beryllium dibromide (BeBr<sub>2</sub>) in Ibam, orthorhombic | r2SCAN+rVV10 shifted to the HSE06 gap | onset of direct absorption at 1 per μm 6.81 eV | calculated onset above band gap 0.26 eV | onset of direct absorption at 10 per μm 7.22 eV | direct absorption at 589 nm 0.00 per μm | efficiency of an ideal solar cell 0.5 μm thick by direct absorption 0.0 %
Al2 Ga1 O12 P3 in C2, monoclinic | r2SCAN shifted to the HSE06 gap | onset of direct absorption at 1 per μm 8.04 eV | calculated onset above band gap 0.83 eV | onset of direct absorption at 10 per μm 8.71 eV | direct absorption at 589 nm 0.00 per μm | efficiency of an ideal solar cell 0.5 μm thick by direct absorption 0.0 %
Cs2 Cu1 F6 Li1 in P-3m1, trigonal | r2SCAN shifted to the HSE06 gap | onset of direct absorption at 1 per μm 4.50 eV | calculated onset above band gap 0.27 eV | onset of direct absorption at 10 per μm 4.64 eV | direct absorption at 589 nm 0.00 per μm | efficiency of an ideal solar cell 0.5 μm thick by direct absorption 0.0 %
C<sub>2</sub>H<sub>3</sub>CdCl<sub>2</sub>N<sub>3</sub>S in P2<sub>1</sub>/c, monoclinic | r2SCAN+rVV10 shifted to the HSE06 gap | onset of direct absorption at 1 per μm 4.92 eV | calculated onset above band gap 0.00 eV | onset of direct absorption at 10 per μm 4.97 eV | direct absorption at 589 nm 0.00 per μm | efficiency of an ideal solar cell 0.5 μm thick by direct absorption 0.0 %
C<sub>8</sub>H<sub>14</sub>INO<sub>2</sub>Si in P2<sub>1</sub>, monoclinic | r2SCAN+rVV10 shifted to the HSE06 gap | onset of direct absorption at 1 per μm 3.48 eV | calculated onset above band gap 0.12 eV | onset of direct absorption at 10 per μm 5.38 eV | direct absorption at 589 nm 0.00 per μm | efficiency of an ideal solar cell 0.5 μm thick by direct absorption 1.1 %
Mg3FeO4 in P21/m | r2SCAN+U shifted to the HSE06 gap | onset of direct absorption at 1 per μm 4.42 eV | calculated onset above band gap 1.53 eV | onset of direct absorption at 10 per μm 5.69 eV | direct absorption at 589 nm 0.00 per μm | efficiency of an ideal solar cell 0.5 μm thick by direct absorption 1.3 %
Bi1 Br6 Mg1 Tl1 in P-31c, trigonal | r2SCAN+rVV10 shifted to the HSE06 gap | onset of direct absorption at 1 per μm 3.74 eV | calculated onset above band gap 0.07 eV | onset of direct absorption at 10 per μm 4.02 eV | direct absorption at 589 nm 0.00 per μm | efficiency of an ideal solar cell 0.5 μm thick by direct absorption 0.4 %
Ag1 Bi2 Nb1 O6 in P2<sub>1</sub>/c, monoclinic | r2SCAN shifted to the HSE06 gap | onset of direct absorption at 1 per μm 3.68 eV | calculated onset above band gap 0.60 eV | onset of direct absorption at 10 per μm 3.89 eV | direct absorption at 589 nm 0.00 per μm | efficiency of an ideal solar cell 0.5 μm thick by direct absorption 0.6 %
Br1 Ca1 Cs1 I2 in P4/mmm, tetragonal | r2SCAN shifted to the HSE06 gap+SOC | onset of direct absorption at 1 per μm 4.96 eV | calculated onset above band gap 0.24 eV | onset of direct absorption at 10 per μm 5.48 eV | direct absorption at 589 nm 0.00 per μm | efficiency of an ideal solar cell 0.5 μm thick by direct absorption 0.0 %
LuMnF5 in C2/c | r2SCAN+U shifted to the HSE06 gap | onset of direct absorption at 1 per μm 6.83 eV | calculated onset above band gap 1.43 eV | onset of direct absorption at 10 per μm 8.66 eV | direct absorption at 589 nm 0.00 per μm | efficiency of an ideal solar cell 0.5 μm thick by direct absorption 0.0 %
O9 Sr2 V3 in Cc, monoclinic | r2SCAN+U shifted to the HSE06 gap | onset of direct absorption at 1 per μm 4.03 eV | calculated onset above band gap 0.92 eV | onset of direct absorption at 10 per μm 4.59 eV | direct absorption at 589 nm 0.00 per μm | efficiency of an ideal solar cell 0.5 μm thick by direct absorption 0.7 %
F1 Ga1 Mo1 O4 in P4/nmm, tetragonal | r2SCAN shifted to the HSE06 gap | onset of direct absorption at 1 per μm 4.98 eV | calculated onset above band gap 0.51 eV | onset of direct absorption at 10 per μm 5.25 eV | direct absorption at 589 nm 0.00 per μm | efficiency of an ideal solar cell 0.5 μm thick by direct absorption 0.0 %
F1 H1 I1 K1 in Cm, monoclinic | r2SCAN shifted to the HSE06 gap+SOC | onset of direct absorption at 1 per μm 5.06 eV | calculated onset above band gap 0.08 eV | onset of direct absorption at 10 per μm 6.08 eV | direct absorption at 589 nm 0.00 per μm | efficiency of an ideal solar cell 0.5 μm thick by direct absorption 0.0 %
BiCmO<sub>2</sub>Cl<sub>2</sub> in P4mm, tetragonal | r2SCAN shifted to the HSE06 gap | onset of direct absorption at 1 per μm 4.01 eV | calculated onset above band gap 0.38 eV | onset of direct absorption at 10 per μm 5.06 eV | direct absorption at 589 nm 0.00 per μm | efficiency of an ideal solar cell 0.5 μm thick by direct absorption 0.0 %
C<sub>8</sub>H<sub>24</sub>O<sub>4</sub>P<sub>2</sub>S in P4<sub>2</sub>/nmc, tetragonal | r2SCAN+rVV10 shifted to the HSE06 gap | onset of direct absorption at 1 per μm 5.84 eV | calculated onset above band gap 0.04 eV | onset of direct absorption at 10 per μm 7.98 eV | direct absorption at 589 nm 0.00 per μm | efficiency of an ideal solar cell 0.5 μm thick by direct absorption 0.0 %
TbB3O6 in C2/c | r2SCAN shifted to the HSE06 gap (remark: 4f levels left out) | onset of direct absorption at 1 per μm 7.76 eV | calculated onset above band gap 0.21 eV | onset of direct absorption at 10 per μm 8.42 eV | direct absorption at 589 nm 0.00 per μm | efficiency of an ideal solar cell 0.5 μm thick by direct absorption 0.0 %
H2 K1 O2 Rb1 in I4/m, tetragonal | r2SCAN shifted to the HSE06 gap | onset of direct absorption at 1 per μm 5.90 eV | calculated onset above band gap 0.14 eV | onset of direct absorption at 10 per μm 6.97 eV | direct absorption at 589 nm 0.00 per μm | efficiency of an ideal solar cell 0.5 μm thick by direct absorption 0.0 %
AuInSe2 in P42/m | r2SCAN+rVV10 shifted to the HSE06 gap | onset of direct absorption at 1 per μm 3.38 eV | calculated onset above band gap 0.39 eV | onset of direct absorption at 10 per μm 3.67 eV | direct absorption at 589 nm 0.00 per μm | efficiency of an ideal solar cell 0.5 μm thick by direct absorption 1.5 %
Ag1 Bi1 Cl6 Pb1 in P-31c, trigonal | r2SCAN+rVV10 shifted to the HSE06 gap | onset of direct absorption at 1 per μm 3.76 eV | calculated onset above band gap 0.06 eV | onset of direct absorption at 10 per μm 3.85 eV | direct absorption at 589 nm 0.00 per μm | efficiency of an ideal solar cell 0.5 μm thick by direct absorption 0.4 %
I6 Rb1 Sb1 V1 in P312, trigonal | r2SCAN+U+rVV10 shifted to the HSE06 gap | onset of direct absorption at 1 per μm 2.86 eV | calculated onset above band gap 0.12 eV | onset of direct absorption at 10 per μm 3.02 eV | direct absorption at 589 nm 0.00 per μm | efficiency of an ideal solar cell 0.5 μm thick by direct absorption 6.0 %
cobalt cyanamide (CoCN<sub>2</sub>) in P6<sub>3</sub>/mmc, hexagonal | r2SCAN shifted to the HSE06 gap | onset of direct absorption at 1 per μm 3.21 eV | calculated onset above band gap 0.02 eV | onset of direct absorption at 10 per μm 3.38 eV | direct absorption at 589 nm 0.00 per μm | efficiency of an ideal solar cell 0.5 μm thick by direct absorption 2.7 %
iron(IV) fluoride (FeF<sub>4</sub>) in P2<sub>1</sub>2<sub>1</sub>2<sub>1</sub>, orthorhombic | r2SCAN+U shifted to the HSE06 gap | onset of direct absorption at 1 per μm 3.19 eV | calculated onset above band gap 0.04 eV | onset of direct absorption at 10 per μm 3.53 eV | direct absorption at 589 nm 0.00 per μm | efficiency of an ideal solar cell 0.5 μm thick by direct absorption 2.8 %
C<sub>20</sub>H<sub>32</sub>CoN<sub>6</sub>O<sub>12</sub> in P-1, triclinic | r2SCAN+rVV10 shifted to the HSE06 gap | onset of direct absorption at 1 per μm 2.84 eV | calculated onset above band gap 0.13 eV | onset of direct absorption at 10 per μm 2.87 eV | direct absorption at 589 nm 0.00 per μm | efficiency of an ideal solar cell 0.5 μm thick by direct absorption 5.4 %
Mg2ZnMoN4 in I-42m | r2SCAN shifted to the HSE06 gap | onset of direct absorption at 1 per μm 3.50 eV | calculated onset above band gap 0.75 eV | onset of direct absorption at 10 per μm 3.94 eV | direct absorption at 589 nm 0.00 per μm | efficiency of an ideal solar cell 0.5 μm thick by direct absorption 1.4 %
Cu1 F6 Hg1 K1 in P312, trigonal | r2SCAN shifted to the HSE06 gap | onset of direct absorption at 1 per μm 3.58 eV | calculated onset above band gap 0.13 eV | onset of direct absorption at 10 per μm 3.63 eV | direct absorption at 589 nm 0.00 per μm | efficiency of an ideal solar cell 0.5 μm thick by direct absorption 0.8 %
Ag2 Cl8 Mn3 in R-3m, rhombohedral | r2SCAN+U shifted to the HSE06 gap | onset of direct absorption at 1 per μm 4.93 eV | calculated onset above band gap 0.60 eV | onset of direct absorption at 10 per μm 5.54 eV | direct absorption at 589 nm 0.00 per μm | efficiency of an ideal solar cell 0.5 μm thick by direct absorption 0.0 %
F1 K1 O4 S1 Sn1 in P-1, triclinic | r2SCAN shifted to the HSE06 gap | onset of direct absorption at 1 per μm 5.13 eV | calculated onset above band gap 0.21 eV | onset of direct absorption at 10 per μm 5.26 eV | direct absorption at 589 nm 0.00 per μm | efficiency of an ideal solar cell 0.5 μm thick by direct absorption 0.0 %
C13H19NO5 in P21 | r2SCAN+rVV10 shifted to the HSE06 gap | onset of direct absorption at 1 per μm 5.87 eV | calculated onset above band gap 0.03 eV | onset of direct absorption at 10 per μm 6.31 eV | direct absorption at 589 nm 0.00 per μm | efficiency of an ideal solar cell 0.5 μm thick by direct absorption 0.0 %
Ga1 La2 N3 in C2/c, monoclinic | r2SCAN shifted to the HSE06 gap | onset of direct absorption at 1 per μm 2.98 eV | calculated onset above band gap 0.35 eV | onset of direct absorption at 10 per μm 3.33 eV | direct absorption at 589 nm 0.00 per μm | efficiency of an ideal solar cell 0.5 μm thick by direct absorption 4.6 %
BaMnH9 in P63/mmc | r2SCAN shifted to the HSE06 gap | onset of direct absorption at 1 per μm 4.59 eV | calculated onset above band gap 0.27 eV | onset of direct absorption at 10 per μm 4.83 eV | direct absorption at 589 nm 0.00 per μm | efficiency of an ideal solar cell 0.5 μm thick by direct absorption 0.0 %
Ca2 Ge1 S4 in Ama2, orthorhombic | r2SCAN shifted to the HSE06 gap | onset of direct absorption at 1 per μm 4.25 eV | calculated onset above band gap 0.64 eV | onset of direct absorption at 10 per μm 4.45 eV | direct absorption at 589 nm 0.00 per μm | efficiency of an ideal solar cell 0.5 μm thick by direct absorption 0.0 %
NaNpO3 in Cc | r2SCAN shifted to the HSE06 gap | onset of direct absorption at 1 per μm 3.03 eV | calculated onset above band gap 0.17 eV | onset of direct absorption at 10 per μm 3.29 eV | direct absorption at 589 nm 0.00 per μm | efficiency of an ideal solar cell 0.5 μm thick by direct absorption 4.1 %